DFT results

## Y2Sc2Ag7Hg in P1
r²SCAN results
remark: doubtful: it includes the strain energy of another functional's geometry
ΔE_mix vs. C2/m YScAg4 and C2/m YScHg4: -14.65 meV atom⁻¹